{"compound": "tetragonal Lu4ScGa5", "space_group": "P4/mmm", "method": "GGA-PBEsol", "electronic DOS in a window of about ±0.2 eV centered on the Fermi energy [states/eV per atom]": 0.442}
{"compound": "orthorhombic TlOI", "space_group": "Pmmn", "method": "LDA (VWN)", "electronic DOS in a window of about ±0.2 eV centered on the Fermi energy [states/eV per atom]": 0.155}
{"compound": "trigonal AuPd2InSn4", "space_group": "P-3m1", "method": "SOGGA", "electronic DOS in a window of about ±0.2 eV centered on the Fermi energy [states/eV per atom]": 0.393}
{"compound": "Ti5In3", "space_group": "Cmmm", "method": "r²SCAN", "electronic DOS in a window of about ±0.2 eV centered on the Fermi energy [states/eV per atom]": 1.099, "G_VRH [GPa]": 49.62, "VRH Young's modulus [GPa]": 129.0, "Poisson's ratio from the Hill-averaged bulk and shear moduli": 0.300, "vL (polycrystal) [km/s]": 5.163, "polycrystalline transverse sound velocity [km/s]": 2.758}